crystal & case & method & remark & core-level Pt 4f7/2 binding energy (from the Fermi level, calibrated to one measured line) [eV] & core-level Pt 4f7/2 binding-energy shift (relative to the substrate's own line) [eV] & initial-state part of the Pt 4f7/2 shift (relative to the substrate's own line) [eV] & final-state (screening) part of the Pt 4f7/2 shift (relative to the substrate's own line) [eV] \\
\hline
bare Pt(111) surface & surface Pt atom (bonded to 9 Pt, and to Mo of the adsorbate; 0.1 Å above the adsorbate-free surface's top heavy atom; one of 2 alike) beside the adsorbed product of the step MoO2Cl* → MoO2* + Cl* (earlier: MoO2Cl2 dissociates at its bond to Cl), coverage = 0.94/nm2 & r2SCAN ΔSCF on r2SCAN+rVV10 geometries & its lab check passed, but had no case like this; the program warned about the relaxation's electronic state; the product may have lower forms & 71.51 & 0.45 & 0.07 & 0.38 \\